At the r²SCAN level, LaRu2CP (Cmcm, No. 63) shows a near-Fermi-level density of states (DOS, window half-width ≈ 0.2 eV) of 0.332 states/eV per atom. According to HSE, Ti2GeAs3 (P-4m2) (on the lattice of Hf2GeAs3) has a near-Fermi-level density of states (DOS, window half-width ≈ 0.2 eV) of 0.308 states/eV per atom. According to SOGGA, Pb2HfNbSe6 (P4/mmm, No. 123) has a near-Fermi-level density of states (DOS, window half-width ≈ 0.2 eV) of 0.464 states/eV per atom. According to rev-vdW-DF2, Pb3Ni2Se5 (Cmmm, No. 65) has a near-Fermi-level density of states (DOS, window half-width ≈ 0.2 eV) of 0.682 states/eV per atom.